Computed values

Within r2SCAN meta-GGA, an O atom (bonded to 1 In, 2 Ga and 1 Zn; 2.53 Å from the defect) at an O vacancy (charge 0; the missing O was bonded to 1 In, 1 Ga and 2 Zn; nearest metals Ga at 1.5 Å, In at 1.9 Å, Zn at 2.4 Å, Zn at 2.5 Å and Zn at 3.6 Å) in InGaZnO4 (amorphous, low density, 5.24 g/cm³) (remark: such values missed their lab check; a learned potential made the glass) is found to have a C_Q(¹⁷O) of -3.54 MHz and a η_Q of 0.67.